1. LaNb7O12 (space group P21/c), O vacancy (V_O), site 2a at 0 0 0, in the growth that favours it most: r²SCAN with HSE06 band edges (remark: further charges may be stable) E_form at the VBM (q = +2) 0.30 eV
2. hexagonal La2O3, defect pair of a Si dopant on a La site and a Zr dopant on a La site (Si_La–Zr_La): r²SCAN (remark: the host may rearrange around Si_La–Zr_La(0)) transition level ε(2+/0) measured from the VBM 3.67 eV
3. Mg2B24C (space group P-4n2), (100) surface plane, outermost layer 2 B, subsurface 2 B and B, from the bulk band edges: r²SCAN E_vac − E_VBM 5.8 eV
4. Sc3GaTe6 (space group Cmc21), Co on Sc's site, site 8b at 0.18 0.4 0.11: r²SCAN+rVV10 with HSE06 band edges number of unpaired electrons in the 0 charge state 2, number of unpaired electrons in the -1 charge state 3